Ge2Rh3Sb(11-21) slab (P6/mmm)
functional: r2SCAN+rVV10
E_vac − EF: 4.74 eV